Simulation summary

Task: estimate the r2SCAN+rVV10 result for monoclinic VNbMgO2F8 [#8] ([100] axis strained by +3.6%, remaining dimensions unchanged).
Answer: energy relative to the unstrained cell 3.146 meV/atom and uniaxial stress, positive in tension 1.878 GPa

Task: estimate the HSE06+BSE result for orthorhombic ordered Ga0.25Al0.75N [#31].
Answer: refractive index at 589 nm with excitons 2.259

Q: What does DFT (PBEsol) give for rhombohedral MgBaS2O8 [#148]?
A: The elastic constant C33 is 66.09 GPa, the elastic constant C44 is 39.51 GPa, the Poisson's ratio (Hill average) is 0.239, the longitudinal speed of sound in a polycrystal is 5.117 km/s, the transverse speed of sound in a polycrystal is 2.997 km/s and the elastic Debye temperature is 425.3 K.

Task: estimate the r2SCAN meta-GGA result for rhombohedral Zn3AuAl2 [#166] (cell parameters taken from Mg2AuZn3).
Answer: mean distance to the nearest neighbour 2.722 Å and mean distance from the Al site to its 16 nearest neighbours 3.082 Å

Task: estimate the MACE-MPA-0 (machine-learned potential) result for rhombohedral HfCaSb2 [#160].
Answer: lowest optical phonon at the zone centre (negative if imaginary) 98.04 cm⁻¹

Task: estimate the DFT (PBEsol) result for tetragonal GaCoSc2 [#123].
Answer: net magnetic moment 0.1 μB/atom

Task: estimate the PET-OMat-S (machine-learned potential) result for tetragonal MgBa2S2Br2 [#139].
Answer: lowest optical phonon at the zone centre (negative if imaginary) 44.92 cm⁻¹

Q: What does optB86b-vdW give for CrNbC2 [Pmm2]?
A: The volume is 10 Å³/atom.

Q: What does r2SCAN meta-GGA give for tetragonal RhSc4Mg3 [#123]?
A: The density is 3.402 g/cm³, the mean distance to the nearest neighbour is 3.014 Å, the lattice constant a is 3.285 Å, the lattice constant c is 16.08 Å and the mean distance from the Rh site to its 8 nearest neighbours is 2.789 Å.

Task: estimate the PET-OMat-S (machine-learned potential) result for InGaN2 [R3m] (remark: without LO-TO splitting).
Answer: highest zone-center phonon frequency 650 cm-1

Q: What does r2SCAN meta-GGA give for tetragonal ordered NbHfGe0.5Si0.5 [#99] (cell parameters taken from Nb2Ti2GeSi)?
A: The mean distance to the nearest neighbour is 2.577 Å and the mean distance from the Hf site to its 8 nearest neighbours is 2.643 Å.

Q: What does MACE-MPA-0 (machine-learned potential) give for tetragonal Fe2LaC2 [#139] ((001) biaxial strain, ε = +3%) (remark: without LO-TO splitting)?
A: The highest zone-center phonon frequency is 560 cm-1.

Q: What does LAK give for monoclinic W2Ta2CN3 [#6] (remark: doubtful: it includes the strain energy of another functional's geometry)?
A: The formation energy is -0.7 eV/atom.

Task: estimate the MACE-MPA-0 (machine-learned potential) result for monoclinic ZnCd2MgSO3 [#6].
Answer: transverse speed of sound in a polycrystal 2.245 km/s and elastic Debye temperature 296.9 K

Q: What does PET-OMat-S (machine-learned potential) give for tetragonal Bi2AlBaLi [#119]?
A: The volume is 31 Å³/atom.

Task: estimate the optB88-vdW result for tetragonal HgPt2Fe [#123].
Answer: volume 16 Å³/atom

Task: estimate the HSE06 hybrid DFT result for tetragonal Al5PtTi [#123].
Answer: volume 16 Å³/atom

Q: What does HSE06 hybrid DFT give for orthorhombic ordered Cd0.2Hg0.6Zn0.2S [#44] (P = 2 GPa)?
A: The computed smallest direct gap is 1.212 eV.

Task: estimate the MACE-MPA-0 (machine-learned potential) result for rhombohedral TlRbO [#160] (remark: without LO-TO splitting).
Answer: highest zone-center phonon frequency 302 cm-1

Q: What does r2SCAN meta-GGA give for tetragonal GaNb2Ti [#123]?
A: The formation energy is -0.3 eV/atom.

Task: estimate the DFT (PBEsol) result for tetragonal VGaO4 [#82].
Answer: volume 20 Å³/atom

Q: What does PET-MAD-S 1.6 (machine-learned potential) give for AlB4N5 [I-4] (+1.5% biaxial strain in the (001) plane)?
A: The energy relative to the unstrained cell is 6.279 meV/atom and the mean in-plane stress, positive in tension is 9.796 GPa.

Q: What does DFT (PBEsol) give for monoclinic MoYO4 [#15]?
A: The volume is 12 Å³/atom.

Task: estimate the r2SCAN meta-GGA result for rhombohedral BiLi2CsBr6 [#148].
Answer: lattice constant a 7.014 Å, lattice constant c 26.30 Å, density 3.713 g/cm³, mean distance to the nearest neighbour 2.845 Å, shortest distance from Br to its first shell of neighbours 2.742 Å and longest distance from Br to its first shell of neighbours 2.870 Å

Q: What does r2SCAN meta-GGA give for monoclinic ordered In0.2Al0.8Sb0.8As0.2 [#8]?
A: The lowest optical phonon at the zone centre (negative if imaginary) is 45.99 cm⁻¹.

Task: estimate the DFT (PBEsol) result for orthorhombic ordered Si0.5Sn0.5 [#45] (remark: doubtful; metallic, and in good metals electrons carry most of the heat; the lattice part leaves out scattering by electrons, so may be too high).
Answer: mean lattice thermal conductivity at 300 K with a single isotope of each element 2.153 W/(m K)

Task: estimate the r2SCAN meta-GGA result for tetragonal ZnAuAl2Ba [#107].
Answer: computed band gap 0.0 eV

Q: What does sX-LDA give for Be5Se2Te3 [I-4m2] (at 12 GPa)?
A: The computed band gap is 1.8 eV.

Q: What does LAK give for tetragonal CuY2Mg [#123] (cell parameters taken from MgY2Ag)?
A: The density of states within about 0.2 eV of the Fermi level is 0.836 states/eV per atom and the mean Fermi velocity is 3.906 10⁵ m/s.

Task: estimate the SCAN result for LiSr2AsO [P4/mmm] (remark: doubtful: the gap is so narrow that the bands may be inverted).
Answer: hole mass (harmonic mean over directions) 0.183 m_e

Task: estimate the HSE06 hybrid DFT result for FeSn [Cmmm].
Answer: net magnetic moment 1.4 μB/atom

Q: What does DFT (PBEsol) give for monoclinic Al2SSe2 [#9] ((010) biaxial strain, ε = -1%)?
A: The static dielectric constant is 10.